Relaxed structures from a DFT study of a Si vacancy near the interface of Al2O3 on Si(001)

They can include metastable forms and reference structures, such as a clean host or a free molecule. Learned potentials proposed many of the starting structures, and made any amorphous part.

A periodic cell (Al108H8O186Si207, charge +2), relaxed in HSE06:
509
Lattice="10.8885 10.8885 0 -10.8885 10.8885 0 0.0498 0.3116 31.9149" pbc="T T T"
O 1.397 4.214 0.108
O 3.993 7.091 0.14
O 1.401 15.111 0.105
O -6.895 7.095 0.152
Si -5.818 5.923 0.545
Si 5.072 5.923 0.54
Si -4.919 10.422 0.522
Si 5.98 10.422 0.507
Si -2.538 2.582 0.556
Si 0.197 5.282 0.553
Si -2.54 13.472 0.558
Si 0.198 16.175 0.553
Si -0.217 0.46 0.685
Si 2.518 3.171 0.743
Si -7.894 8.248 0.748
Si 2.999 8.247 0.737
Si -3.189 8.764 0.681
Si 7.707 8.766 0.671
Si -0.218 11.348 0.684
Si 2.521 14.064 0.736
Si 1.345 6.953 1.824
Si -4.044 12.228 1.85
Si 6.846 12.225 1.843
Si 1.341 17.843 1.833
Si -1.366 4.166 1.904
Si -4.127 6.973 1.867
Si 6.764 6.978 1.857
Si -1.422 9.711 1.895
Si 9.467 9.712 1.896
Si -1.365 15.059 1.902
Si 1.387 1.544 2.006
Si 4.076 4.341 1.991
Si -6.62 9.668 2.034
Si 4.279 9.671 2.01
Si 1.391 12.435 1.997
Si 4.076 15.227 1.994
Si -2.728 5.587 3.192
Si 0.001 8.317 3.185
Si -5.402 13.73 3.166
Si 5.489 13.723 3.161
Si -2.726 16.488 3.186
Si -0.004 19.21 3.192
Si 2.676 5.657 3.323
Si -8.094 11.038 3.277
Si 2.814 11.038 3.251
Si -0.03 13.75 3.347
Si 2.678 16.544 3.326
Si -0.039 2.855 3.354
Si -5.382 8.258 3.404
Si 5.508 8.27 3.389
Si -2.709 11.031 3.362
Si 8.174 11.031 3.361
Si -4.072 4.206 4.569
Si -1.364 6.961 4.57
Si -9.528 9.672 4.592
Si 1.387 9.672 4.56
Si -6.761 12.431 4.614
Si 4.126 12.428 4.608
Si -4.068 15.111 4.562
Si -1.369 17.857 4.578
Si -1.368 1.5 4.712
Si 1.352 4.246 4.654
Si -6.82 6.947 4.702
Si 4.072 6.959 4.684
Si -4.034 9.646 4.717
Si 6.849 9.647 4.716
Si -1.357 12.395 4.702
Si 1.351 15.14 4.658
Si -0.005 0.117 6.017
Si -2.74 2.882 6.012
Si 2.732 2.873 5.983
Si -5.432 5.541 5.981
Si -0.016 5.608 5.977
Si 5.458 5.572 5.97
Si -8.173 8.341 5.995
Si -2.67 8.278 6.026
Si 2.717 8.339 5.989
Si 8.208 8.294 6.036
Si 0.049 11.017 5.974
Si -5.425 11.051 5.999
Si 5.459 11.052 6.001
Si -2.728 13.789 5.993
Si 2.745 13.767 5.977
Si -0.008 16.515 5.98
Si 1.378 1.487 7.339
Si -1.36 4.241 7.349
Si 4.113 4.221 7.335
Si -4.072 6.919 7.341
Si 1.37 6.962 7.335
Si -6.8 9.687 7.346
Si -1.307 9.678 7.345
Si 4.078 9.69 7.347
Si 1.384 12.401 7.335
Si -1.358 15.148 7.34
Si 1.363 17.87 7.345
Si 6.816 6.936 7.356
Si 9.509 9.673 7.421
Si -4.061 12.411 7.357
Si 6.802 12.4 7.391
Si 4.096 15.094 7.366
Si -0.013 2.834 8.684
Si -2.716 5.578 8.714
Si 2.715 5.568 8.68
Si -5.424 8.314 8.685
Si 0.015 8.292 8.705
Si 5.446 8.33 8.707
Si -8.157 11.026 8.713
Si -2.671 11.043 8.697
Si 2.74 11.048 8.71
Si -5.431 13.766 8.707
Si 0.012 13.771 8.685
Si -2.702 16.491 8.72
Si 2.753 16.505 8.682
Si 0.027 19.226 8.725
Si 8.095 11.024 8.812
Si 5.442 13.738 8.756
Si 1.371 4.188 10.026
Si -4.035 9.669 10.033
Si -6.782 12.386 10.034
Si 1.365 15.164 10.012
Si -1.36 1.492 10.107
Si -4.07 4.225 10.079
Si 4.151 6.912 10.053
Si -6.767 6.954 10.064
Si -1.361 6.97 10.053
Si -9.511 9.681 10.099
Si 1.345 9.728 10.069
Si -1.328 12.412 10.079
Si 4.063 12.374 10.122
Si -4.047 15.11 10.058
Si -1.353 17.89 10.051
Si 6.659 9.674 10.233
Si 2.504 8.076 11.204
Si -0.02 5.548 11.328
Si 2.727 2.822 11.383
Si -5.362 5.634 11.439
Si -8.133 8.308 11.421
Si -2.691 8.328 11.437
Si 8.192 8.348 11.445
Si -5.375 11.064 11.364
Si 8.124 13.72 11.442
Si -2.719 13.75 11.443
Si 2.714 13.806 11.367
Si -5.366 16.466 11.447
Si 0.024 16.534 11.374
Si 0.014 0.142 11.482
Si 0.012 11.056 11.486
Si 5.192 11.014 11.73
Si -1.397 4.264 12.724
Si -6.71 9.693 12.674
Si -6.73 15.025 12.68
Si 4.163 15.091 12.688
Si -1.323 15.162 12.692
Si 1.391 1.512 12.822
Si 1.315 6.854 12.78
Si -1.372 9.689 12.832
Si -4.058 12.367 12.827
Si 1.474 12.4 12.767
Si -3.952 17.816 12.804
Si 1.382 17.836 12.779
Si -3.994 6.979 12.854
Si 9.514 9.69 12.86
Si 6.774 12.372 12.882
Si 3.223 10.978 13.722
Si 2.818 5.474 13.976
Si 2.833 16.431 14.003
Si -0.054 2.946 14.059
Si 0.021 8.299 14.119
Si -5.361 8.439 14.105
Si -8.03 10.995 14.068
Si -0.007 13.812 14.062
Si -2.602 5.608 14.229
Si 5.68 8.319 14.209
Si -5.436 13.738 14.17
Si 5.481 13.828 14.185
Si -2.582 16.434 14.244
Si -0.002 19.178 14.162
Si -2.733 11.038 14.265
Si 8.162 11.061 14.274
Si 1.682 9.675 15.059
Si 4.136 6.97 15.181
Si -6.724 6.98 15.264
Si 1.483 15.071 15.345
Si 1.431 4.196 15.367
Si -9.442 9.673 15.37
Si -1.384 1.667 15.53
Si 4.168 12.351 15.469
Si -1.344 12.503 15.503
Si -4.03 15.062 15.519
Si -4.024 4.24 15.56
Si -6.789 12.367 15.564
Si -1.265 6.99 15.666
Si -4.116 9.704 15.707
Si 6.807 9.714 15.722
Si -1.251 17.814 15.664
Si 0.599 11.425 16.191
Si 0.466 0.604 16.408
Si 2.202 13.135 16.494
Si 2.155 2.291 16.569
Si 5.739 5.914 16.607
Si 2.717 8.176 16.552
Si 2.685 19.025 16.619
Si -5.176 5.937 16.66
Si 0.537 5.854 16.737
Si 0.552 16.674 16.753
O 1.57 7.103 17.04
Si -2.895 8.14 17.016
Si -2.859 18.96 17.024
Si -5.279 11.337 17.096
Si 5.609 11.346 17.093
Si -2.888 13.592 17.05
Si 7.97 13.628 17.055
O 1.583 17.899 17.133
O -4.01 6.947 17.264
O -4.009 17.798 17.257
O -3.901 12.278 17.498
O 6.986 12.275 17.498
H 0.414 10.888 17.572
H 4.848 5.462 17.697
H 0.144 0.311 17.831
O -7.291 8.713 17.8
O 3.61 8.738 17.753
H 4.941 16.279 17.791
O 2.174 2.375 18.223
O 0.484 5.107 18.187
O 2.21 13.186 18.152
O 0.451 15.917 18.192
O -2.337 8.781 18.374
O 8.546 8.763 18.368
O -2.582 3.346 18.481
O -2.554 14.243 18.456
O -5.679 11.28 18.722
O 5.19 11.288 18.706
Al 1.072 14.506 19.231
Al 1.043 3.644 19.252
O -9.399 10.04 19.28
O 1.491 10.035 19.263
Al -9.279 11.75 19.294
Al 1.646 11.736 19.262
Al 3.745 8.27 19.42
Al -3.853 11.775 19.422
Al 7.043 11.779 19.414
Al -7.143 8.257 19.457
O 2.473 4.668 19.637
O -5.447 7.604 19.612
O 5.445 7.612 19.585
O -2.096 11.5 19.595
O 8.796 11.49 19.604
O 0.357 12.92 19.616
O 2.513 15.529 19.584
O 0.339 2.059 19.673
Al 1.158 6.056 19.774
O -5.524 15.62 19.777
O 5.417 15.59 19.826
Al 1.173 16.924 19.76
O -2.959 5.608 19.867
Al -2.229 9.632 19.93
Al 8.655 9.628 19.93
O -2.971 16.497 19.85
O 2.255 7.483 19.952
Al -4.637 17.032 20.05
O 2.254 18.356 19.987
Al -4.62 6.147 20.063
O -0.187 7.218 20.112
Al -3.202 14.658 20.143
O -0.189 18.08 20.084
Al -3.24 3.775 20.163
O -3.966 10.156 20.292
O 6.911 10.151 20.265
O -4.288 13.209 20.288
O 6.591 13.185 20.308
Al 0.864 8.79 20.352
Al -6.447 11.105 20.41
Al 4.455 11.107 20.407
Al 0.865 19.667 20.352
O 0.216 4.691 20.539
O -7.988 11.954 20.498
O 2.91 11.95 20.491
Al -1.049 1.595 20.633
Al 3.896 4.435 20.589
Al -1.025 12.476 20.609
Al 3.914 15.305 20.582
O 0.291 15.548 20.559
Al -1.75 6.616 20.718
O -6.592 9.408 20.679
O 4.294 9.409 20.657
Al -1.76 17.512 20.701
O -0.708 9.637 20.802
O -0.712 20.502 20.801
Al -4.851 8.718 20.964
Al 6.029 8.716 20.952
O -2.794 8.103 21.078
O -1.787 14.007 21.145
O -2.8 18.993 21.069
O -1.813 3.117 21.168
O -6.743 13.925 21.629
O 4.147 13.912 21.632
O -4.762 6.61 21.799
O 6.116 6.615 21.783
O -5.626 11.625 21.892
O 5.253 11.613 21.906
O -0.257 0.916 22.032
O 3.419 5.506 22.015
O -0.235 11.819 22.021
Al -8.09 12.821 22.046
O -3.936 14.948 22.031
O 3.424 16.379 22.003
Al -0.426 4.418 22.147
O 1.389 9.204 22.105
Al 2.817 12.794 22.054
Al -5.019 13.393 22.052
Al 5.865 13.384 22.07
O 6.943 14.939 22.052
Al -0.421 15.317 22.142
O 1.386 20.086 22.109
O -1.791 5.675 22.242
O -1.784 16.566 22.217
O 1.525 3.154 22.341
O 1.542 14.011 22.371
Al -0.235 10.036 22.513
Al -0.238 20.911 22.514
O -4.661 9.142 22.724
O 6.229 9.139 22.715
Al 4.669 6.472 22.759
Al 4.671 17.347 22.76
Al -2.671 8.443 22.884
Al 8.212 8.44 22.88
Al -4.205 10.935 22.9
Al 6.677 10.929 22.913
O -3.506 12.563 22.887
O 7.376 12.555 22.908
Al -2.549 3.116 22.973
Al 2.186 4.656 22.984
O 0.731 5.612 23.038
Al -2.542 14.008 22.957
Al 2.193 15.532 22.982
O 0.74 16.496 23.042
Al -3.648 5.571 23.104
Al -3.653 16.458 23.096
O -0.882 8.305 23.176
O -2.526 10.217 23.241
O 8.359 10.211 23.243
O -0.885 19.186 23.175
O -6.892 7.958 23.256
O 3.994 7.973 23.25
O -8.722 11.807 23.318
O 2.185 11.775 23.322
O -0.803 3.15 23.442
Al -8.447 8.761 23.405
Al 2.434 8.767 23.408
O -0.8 14.049 23.43
Al 0.421 1.775 23.525
Al 0.44 12.683 23.509
Al 0.024 6.99 23.943
Al 0.031 17.877 23.945
O -3.225 18.033 23.947
O -3.223 7.15 23.955
O -5.575 13.623 23.959
O 5.305 13.615 23.968
O -5.387 16.45 23.979
O 5.503 16.447 23.989
O -0.142 10.834 24.231
O -0.143 21.714 24.236
O -2.915 4.344 24.307
Al -5.895 9.183 24.265
Al 4.986 9.177 24.274
O -2.912 15.236 24.293
O 2.996 4.137 24.438
O 3.002 15.032 24.443
O -5.138 10.832 24.482
O 5.739 10.823 24.489
O 1.475 7.838 24.571
O 1.479 18.731 24.575
O -7.667 9.779 24.677
O 3.21 9.755 24.714
Al -6.125 15.089 24.704
Al 4.768 15.086 24.712
Al -1.751 10.48 24.833
Al 9.135 10.474 24.833
Al -8.713 11.329 25.074
Al 2.164 11.33 25.081
Al -5.785 12.315 25.081
Al 5.095 12.308 25.091
O 1.06 2.042 25.3
O 1.064 12.94 25.286
O -0.608 6.143 25.353
O -0.607 17.029 25.351
Al -2.001 5.064 25.591
Al -3.483 7.682 25.645
Al 7.407 7.676 25.641
O -5.173 8.297 25.639
O 5.718 8.287 25.635
Al -2.001 15.949 25.584
O -2.323 9.041 25.69
O 8.566 9.036 25.687
O -7.418 12.461 25.669
O 3.464 12.456 25.68
Al 2.345 3.136 25.85
Al 2.346 14.029 25.851
Al 2.01 8.435 26.197
O -2.341 11.477 26.191
O 8.543 11.473 26.187
Al 2.001 19.313 26.209
O -3.149 6.101 26.436
O -9.42 10.215 26.433
O 1.452 10.223 26.435
O -3.147 16.986 26.434
O -6.373 15.229 26.478
O 4.514 15.226 26.486
O 1.864 4.879 26.61
O -5.001 12.896 26.567
O 5.885 12.893 26.571
O 1.865 15.771 26.609
O 3.481 7.432 26.749
O -1.009 4.224 26.813
O -1.011 15.11 26.809
O 3.477 18.323 26.753
Al 0.287 5.744 26.923
Al 0.285 16.626 26.922
Al 3.424 5.701 27.061
Al 3.424 16.59 27.065
O 0.81 7.518 27.182
Al -3.527 12.248 27.194
Al 7.362 12.248 27.192
O 0.802 18.4 27.186
Al 8.239 9.754 27.348
Al -5.684 8.115 27.416
Al 5.204 8.111 27.413
Al -2.65 9.756 27.351
O -3.63 8.286 27.659
O 7.26 8.284 27.656
Al -10.457 10.861 27.738
Al 0.423 10.863 27.743
Al 4.748 13.75 27.69
O -8.108 13.755 27.714
Al -6.138 13.751 27.685
O 2.774 13.758 27.718
O -0.939 9.727 27.94
O -0.936 20.615 27.933
Al -1.208 2.98 27.995
Al -1.211 13.871 27.997
Al -3.261 6.588 28.161
O -3.822 10.879 28.235
O 7.067 10.878 28.23
O -2.918 13.531 28.18
O 7.973 13.531 28.178
Al -3.261 17.475 28.16
O -0.256 1.524 28.325
O -5.222 6.541 28.257
O 5.67 6.541 28.257
O -0.259 12.416 28.327
O -6.185 9.419 28.39
O 4.703 9.42 28.379
O -1.446 6.894 28.536
Al -0.241 8.138 28.476
O -1.45 17.784 28.543
Al -0.245 19.027 28.479
O 0.514 5.233 28.687
O 0.51 16.117 28.686
Al 1.918 4.201 28.782
O 3.338 5.273 28.832
O -6.435 12.24 28.793
O 4.449 12.239 28.793
Al 1.917 15.089 28.79
O 3.336 16.161 28.836
O -9.081 10.954 28.945
O 1.802 10.953 28.945
Al -8.163 12.436 28.952
Al 2.72 12.435 28.952
O -5.269 14.668 28.961
O 5.62 14.667 28.964
Al -5.422 10.744 29.139
Al 5.466 10.744 29.13
O -2.918 5.226 29.288
O -2.919 16.113 29.287
Al 5.016 5.401 29.415
Al 5.015 16.29 29.418
Al -3.586 14.525 29.534
Al 7.305 14.526 29.532
Al -1.069 5.413 29.621
Al -1.071 16.302 29.624
O -0.984 3.51 29.683
O -0.987 14.399 29.687
O 1.663 2.722 29.855
O 0.553 8.609 29.879
O 1.659 13.608 29.86
O 0.556 19.503 29.877
Al -0.009 2.09 30.16
Al -0.014 12.979 30.163
Al -9.492 9.961 30.386
Al 1.391 9.959 30.385
O -5.2 10.894 30.867
O 5.696 10.896 30.854
O -10.489 11.353 31.045
O 0.394 11.35 31.044
O -5.388 16.463 31.043
O 5.498 16.468 31.045
O -0.615 5.997 31.187
H -2.72 8.693 31.217
H 8.184 8.692 31.21
O -3.363 14.063 31.166
O 7.529 14.065 31.164
O -0.612 16.89 31.186
O -8.313 9.618 31.548
O 2.576 9.617 31.54
H -7.532 13.721 31.579
H 3.363 13.732 31.57
O -1.117 2.002 31.905
O -1.119 12.891 31.907
